Task: estimate the VASP (PBEsol) result for ZnO, doped with 10^15.9 cm⁻³ Na, grown at 900 °C with anion share 1 and 10^0 bar of hydrogen, annealed at 900 °C (remark: hydrogen from H2 or its compound with the anion, whichever gives it the lower chemical potential).
Answer: Fermi level position at 300 K 0.255 eV, acceptor ionisation energy 0.234 eV, log10 concentration at the solubility limit (at./cm³) 20.43 and μ − μ_sat -1.32 eV

Q: What does our DFT code (r2SCAN) give for GeO₂ grown in a hydrogen ambient (10^0 bar, 700 °C, anion share 0.9) with Ga at a doping level of 10^18.3 cm⁻³ (remark: hydrogen from H2 or its compound with the anion, whichever gives it the lower chemical potential)?
A: The Fermi level position at 300 K is 0.105 eV, the acceptor ionisation energy is 0.112 eV, the log₁₀ of the concentration of compensating charges in cm⁻³ is 15.56 and the μ − μ_sat is -0.438 eV.